A15 V3Ga by AM05 => longitudinal sound speed 5.48 km/s, transverse sound velocity 1.63 km/s, Debye temperature (Θ_D) 234 K [measured: Debye temperature = 310 K (calorimetric, 0 K value, argon-quenched from 1250 °C)]
orthorhombic CeTe3 (Cmcm) by GGA-PBEsol => longitudinal sound speed 3.05 km/s, transverse sound velocity 1.75 km/s, Debye temperature (Θ_D) 175 K
CsCl-type TiFe by revPBE+D3 => longitudinal sound speed 7.21 km/s, transverse sound velocity 4.03 km/s, Debye temperature (Θ_D) 576 K [measured: Debye temperature = 529 K (CsCl type, Mossbauer lattice temperature from 78-295 K slope, bare Fe atom mass assumed, 57Fe Mossbauer recoil-free fraction)]
cubic KTaO3 (Pm-3m) by r2SCAN meta-GGA => longitudinal sound speed 7.49 km/s, transverse sound velocity 4.41 km/s, Debye temperature (Θ_D) 618 K [measured: Debye temperature = 594 K (cubic perovskite, from elastic constants, low-temperature limit)]